Calculated properties

## periclase (MgO), Na-Ti pair (NaMg–TiMg), charge -1, spin 1, about C2v symmetry, nucleus: Na with 6 O at 2.21 to 2.23 Å, part of the defect, 2.96 Å from the atom with the most spin
HSE06 hybrid DFT results
remark: the isotropic part lacks core polarization
²³Na A-tensor eigenvalue with the smallest absolute value: -0.76 MHz
²³Na A-tensor eigenvalue with the second-largest absolute value: -0.84 MHz
principal component of the sodium-23 hyperfine interaction with the greatest magnitude: 1.50 MHz